optB88-vdW predicts that Fe3Al2Si3O12 (Ia-3d) has a unit cell dimension a of 11.596 Å. Experimentally, it has a = 11.52 Å (almandine).
vdW-DF-cx gives L12 HfRh3 a longitudinal elastic wave velocity of 5.53 km/s, a transverse sound speed cT of 3.06 km/s and a Debye temperature TD of 410 K. In the lab, HfRh3 (Pm-3m) shows a Debye temperature of 400 K (Cu3Au type, calorimetric, annealed 3 h at 1700 °C, low-temperature specific heat).
DFT (PBE) gives wurtzite zinc sulphide (P63mc) a ΔEf of -0.82 eV atom⁻¹. As measured, ZnS (zincblende, F-43m) has a formation enthalpy of -206 kJ/mol (298.15 K).
r2SCAN meta-GGA predicts that C15 NbCr2 (Fd-3m) has a ΔEf of 0.15 eV atom⁻¹. Experimentally, NbCr2 (Fd-3m) has a formation enthalpy of -20.9 kJ/mol (cubic, 298 K).
vdW-DF2 gives diamond-cubic germanium a shear modulus (isotropic average) of 34.2 GPa, an isotropic Young's modulus of 80.9 GPa, a polycrystalline Poisson's ratio ν of 0.181, a second-order elastic constant C11 of 76.8 GPa, a second-order elastic constant C12 of 24.9 GPa and a second-order elastic constant C13 of 24.9 GPa. Experiment gives Ge (Fd-3m) a shear modulus of 56.4 GPa (isotropic-solid value), a Young's modulus of 133 GPa (single crystal, 298 K, whisker, along its axis), a Poisson's ratio of 0.28, a C11 of 129 GPa (cubic, single crystal, 298 K) and a C12 of 48.26 GPa.
r2SCANh gives strontium bismuth niobate (Cmc21) (remark: without LO-TO splitting) a top zone-centre optical mode of 904 1/cm.
PBE+D3 gives iron disilicide (Cmce) a theoretical direct gap Eg^dir of 0.86 eV. In the lab, it shows a smallest direct gap of 0.85 eV (β, 298 K, optical measurements).
r2SCAN+D3 predicts that chalcopyrite ZnSnP2 (I-42d) (remark: without LO-TO splitting) has a top zone-centre optical mode of 363 1/cm.